DFT results

r²SCAN gives La_Ti in the TiN(001)/m-HfO2(010)/TiN(001) stack with 3.7 excess O per nm² (site in the electrode's interface layer (interface 1), CN(N) = 5, CN(O) = 1, 9.4×10¹³ cm⁻²) (remark: one site in one model; not checked against measurements) a defect formation energy at the Fermi energy of the electrode relative to double-hcp lanthanum and hcp titanium of 1.91 eV.